ThPdPb (space group P6_3mc) was studied in DFT (r2SCAN), where its ρ_calc equals 11.90 g/cc, its formation energy with respect to competing phases equals -40 meV/atom, its cohesive energy E_c equals 5.02 eV atom⁻¹ and its N(E_F) equals 0.09 per eV per atom. LiCl (space group P6_3/mmc) (ISPIN = 1) was studied in DFT (r2SCAN), where its ρ_calc equals 2.04 g/cc and its cohesive energy E_c equals 3.45 eV atom⁻¹. In experiments on LiCl (Fm-3m), the cohesive energy is 689.66 kJ/mol, or 3.5739 eV per atom (298 K). In experiments on LiCl (rock salt, Fm-3m), the density is 2.073 g/cm³ (295 K, X-ray density).